First-principles data

Compound, Case, Theory, Remark, "Optical (vertical) defect level for charge 0 → +1, referenced to the valence band edge of InP [eV]", E_relax after vertical transition (0 → +1) [eV], Configuration coordinate displacement ΔQ for the +1/0 transition [amu^½ Å]
vacant In site near the interface of Al₂O₃ with In-terminated InP(001), "1.2 Å into the InP from interface 1, the upper cation-terminated (001) face of InP against Al2O3, at a site bonded to 2 O + 2 P", DFT-HSE06, one site in one model; a metastable level; the defect moves or rebonds away from this site; includes a wider rearrangement of the stack; not converged with the cell's size; this method missed its lab check; includes rebonding, 0.66, 0.58, 22.8